Calculated properties

vacancy-ordered double perovskite Rb₂ZrCl₆ | hybrid DFT (HSE06) | theoretical smallest direct band-gap energy E_g,dir: 4.90 eV
CsRbS [#129] | hybrid DFT (HSE06) | theoretical smallest direct band-gap energy E_g,dir: 3.16 eV
TlLuSe₂ [#194] | hybrid DFT (HSE06) | theoretical smallest direct band-gap energy E_g,dir: 2.70 eV
Rb₂WSe₄ [#62] | HSEsol | theoretical smallest direct band-gap energy E_g,dir: 1.99 eV | theoretical SOC-corrected band gap: 1.97 eV | ρ: 4.82 g/cm^3 | signed distance to the hull of all other phases (positive above): 5 meV per atom
Tl₄Ba₃O₅ [#164] | hybrid DFT (HSE06) | theoretical smallest direct band-gap energy E_g,dir: 1.95 eV
RaCu₂S₂ [#139] | hybrid DFT (HSE06) | theoretical smallest direct band-gap energy E_g,dir: 1.66 eV
CuHAsO4 [Pc] | DFT (r2SCAN) | theoretical smallest direct band-gap energy E_g,dir: 1.42 eV
SrPbO2 [Cm] | r2SCAN+rVV10 | theoretical smallest direct band-gap energy E_g,dir: 2.01 eV
β-InCl | DFT-PBE | theoretical smallest direct band-gap energy E_g,dir: 1.67 eV
CsRb₂BiF₆ [#4] | hybrid DFT (HSE06) | theoretical smallest direct band-gap energy E_g,dir: 6.42 eV
Ba₂LuPaO₆ [#87] | hybrid DFT (HSE06) | theoretical smallest direct band-gap energy E_g,dir: 5.38 eV
SmRhTe [#216] | DFT-PBE (remark: 4f levels left out) | theoretical smallest direct band-gap energy E_g,dir: 0.37 eV
KLiPbO2 [C2/m] | HSE06+D3 | theoretical smallest direct band-gap energy E_g,dir: 3.54 eV | ρ: 5.74 g/cm^3 | signed distance to the hull of all other phases (positive above): 45 meV per atom
TlSb4F13 [I-4] | DFT-PBE | theoretical smallest direct band-gap energy E_g,dir: 4.89 eV
CsGaI4 [P42/nmc] | hybrid DFT (HSE06) | theoretical smallest direct band-gap energy E_g,dir: 2.91 eV
LiYSeS [#19] | hybrid DFT (HSE06) | theoretical smallest direct band-gap energy E_g,dir: 2.91 eV